Simulation summary

Within r2SCAN+rVV10, an isolated Co adatom on Al(111) whose top layer contains Mg at a fraction of 1/4 (remark: this method missed its lab check on metal adatoms; functionals disagree on its spin; the added element's arrangement is assumed; one such structure, met by chance) is found to have an atomic adsorption energy with respect to the isolated atom, once incorporated into or reconstructing the surface of -4.823 eV.
Within r2SCAN+rVV10, a B monomer on Cu(100) (remark: not checked against measurements; one such structure, met by chance) is found to have an atomic adsorption energy with respect to the isolated atom, once incorporated into or reconstructing the surface of -5.558 eV.